In3AlAs4 (P3m1), fixed In3AlSb4 cell | DFT-HSE06 | calculated band gap: 0.00 eV
WPtTe4, 2D slab | DFT-HSE06 (remark: doubtful: this k-mesh is coarse for a metal) | work function: 4.29 eV
CuZn2AlSe4 (I-42m) | DFT (LDA) | hole mass (harmonic mean over directions): 0.266 m_e | shear modulus (Hill average): 31.89 GPa | Young's modulus (Hill average): 83.70 GPa | elastic constant C11: 101.1 GPa | elastic constant C12: 60.36 GPa
WTiO4 (Imm2), +3.6% biaxial strain in the (001) plane, other dimensions held | r2SCAN+D3(BJ)-ATM | density of states within about 0.2 eV of the Fermi level: 0.349 states/eV per atom
NbSiC2 (P3m1), uniaxial strain ε = -0.75% along [1-100] | DFT-PBEsol | volume: 12.1 Å³ per atom
Ge3SSeTe (Cm) | revPBE | electron effective mass: 0.20 electron masses
Ir2Pb2O7 pyrochlore, (111) in-plane biaxial strain of +1% | PET-OMat-S+D3(BJ) (machine-learned potential) | energy relative to the unstrained cell: 2.570 meV/atom | mean in-plane stress, positive in tension: 3.235 GPa
SnGeSeTe (R3m), uniaxial strain ε = +3% along [0001] | DFT (LDA) | calculated smallest direct gap: 0.325 eV